Simulation summary

Formula; Symmetry; Case; Method; Remark; Electron affinity [eV]; observed
2H-SiGe(11-20) slab; -; slab thickness 7.8 Å, H-passivated; LDA; -; 3.3; -
PbGeBr2I2; P2/m, monoclinic; sheet, 3-layer; rVV10; -; 4.5; -
GaAlN2(11-20) slab; P3m1, trigonal; thickness t = 7.9 Å; GGA-PBE; -; 3.6; -
MgCdI4; -; neutral Mg-on-Cd antisite in a sheet, 36-atom cell; GGA-PBEsol; -; 3.9; -
InAlAsSb(11-20) slab; R3m, rhombohedral; thickness t = 8.8 Å; HSE; -; 3.8; -
ScAlN2(110) slab; P4/mmm, tetragonal; thickness t = 10.7 Å; LDA; -; 2.7; -
Hg2Mg3S4Se(11-20) slab; R3m, rhombohedral; thickness t = 8.2 Å; GGA-PBEsol; -; 4.2; -
titania(B); C2/m, monoclinic; (001) surface, thickness t = 6.3 Å; GGA-PBE; -; 4.4; TiO2 (phase not stated): electron affinity = 3.9 eV
GePbCSn; R3m; (11-20) surface, 4.1 Å film; PBE+D3(BJ); -; 4.1; -
MoPtS3Se; Pm, monoclinic; sheet, 2-layer; rVV10; doubtful; 5.5; -
zinc(II) oxide; -; (10-10) film, roughly 14 Å in thickness, outermost Zn sites occupied by Cd; GGA-PBE; -; 4.6; -
MgZnO2(11-20) slab; P3m1, trigonal; thickness t = 9.8 Å; GGA-PBEsol; -; 3.7; -
Sn2GeSeTe2(010) slab; P21/m, monoclinic; thickness t = 8.7 Å; PW91; -; 3.8; -
Ga2AlSb3(100) slab; Imm2, orthorhombic; thickness t = 8.7 Å; rVV10; -; 4.1; -
iron disulphide; -; (001) film, approximately 8 Å thick; GGA-PBEsol; -; 4.5; -
CuPt-ordered InGaSb2; R3m; (11-20) surface, 4.5 Å film; HSE; -; 3.6; -
Ga2AlNAs2(010) slab; Imm2, orthorhombic; thickness t = 3.8 Å; GGA-PBE; -; 3.8; -
Ca2Cl3Br; P-6m2; (11-20) surface, 4.7 Å film; revPBE+D3(BJ); -; 1.9; -
corundum-type indium sesquioxide(10-11) slab; R-3c, rhombohedral; thickness t = 9.2 Å; PBE0@PBE; -; 5.5; In2O3 (Ia-3): electron affinity = 4.45 eV
magnesium dicarbide(001) slab; I4/mmm, tetragonal; thickness t = 14.1 Å; LDA; -; 5.0; -
CuPt-ordered In2PAs(11-20) slab; -; thickness t = 6.3 Å; HSE; -; 4.3; -
gallium(III) antimonide-I(110) slab; -; thickness t = 8.8 Å; HSE; -; 3.8; electron affinity = 4.06 eV (single crystal, (110) face, photoelectric threshold minus gap)
CuPt-ordered Ga2PAs(11-20) slab; -; thickness t = 5.9 Å; HSE06@PBE; -; 4.7; -
Mg2Zn2S3Se(11-20) slab; P3m1, trigonal; thickness t = 9.9 Å; LDA; -; 3.7; -